First-principles data

At the HSE06 hybrid DFT level, CsCuCdSe2 (space group C2/m) shows a calculated largest energy gap near the Fermi level of 2.761 eV and a calculated gap between the highest occupied and lowest unoccupied levels of 2.761 eV. According to TASK, brownmillerite In2Sr2O5 (space group Ima2) has a calculated largest energy gap near the Fermi level of 2.362 eV and a calculated gap between the highest occupied and lowest unoccupied levels of 2.362 eV. According to HSE06 hybrid DFT, Ag substituting for Cu (Ag_Cu) in chalcopyrite GaCuTe2 (25% Ag doping) has a calculated largest energy gap near the Fermi level of 1.228 eV and a calculated gap between the highest occupied and lowest unoccupied levels of 1.228 eV. Experiment gives undoped GaCuTe2 (chalcopyrite, I-42d) a band gap of 1.23 eV. At the HSE12s level, Ag substituting for Al (Ag_Al) in wurtzite AlN (1 out of 36) (remark: doubtful: the run may have ended in a false, metastable or unconverged electronic or spin state) shows a calculated largest energy gap near the Fermi level of 3.400 eV and a calculated gap between the highest occupied and lowest unoccupied levels of 0.000 eV. As measured, undoped AlN (2H, P63mc) has a band gap of 6.2 eV (300 K).